First-principles data

HSE predicts that C6Cl4S6Fe2 (C2/m) (P = 2 GPa) has a calculated band gap of 2.8 eV.
HISS predicts that Bi3S4 (R-3m) (-1.6% biaxial strain parallel to (0001)) has a calculated band gap of 0.0 eV.
HSE gives GaAlS2Te (Imm2) a calculated band gap of 2.9 eV.
r²SCAN predicts that Y3Pd3CdIn2 (Amm2) has a calculated band gap of 0.0 eV.
BEEF-vdW predicts that LaAu2Si2 (P4/nmm) (on the lattice of UAu2Si2) has a calculated band gap of 0.0 eV.
M05-2X gives C14H30Cl2N4O8 (P1) (P = 2 GPa) a calculated band gap of 8.9 eV.
HISS predicts that SnIrTe4 (C2/m) has a calculated band gap of 0.0 eV.
r²SCAN+rVV10 gives SrAsH (R3m) (+1.5% biaxial strain parallel to (0001)) a calculated band gap of 1.0 eV.
SCAN+rVV10 gives TiGe (Cmmm) (constrained to the TiSi lattice) a calculated band gap of 0.0 eV.
HSE predicts that ZrPtSe3Te (Pm) (-0.75% uniaxial deformation along [001]) (remark: doubtful) has a calculated band gap of 0.3 eV.
LC-ωPBE gives cubic zirconia (Fm-3m) a calculated band gap of 10.6 eV. As measured, it has a band gap of 5.8 eV (cubic fluorite, indirect).
HSE predicts that PtRu5Nb4 (C2/m) has a calculated band gap of 0.0 eV.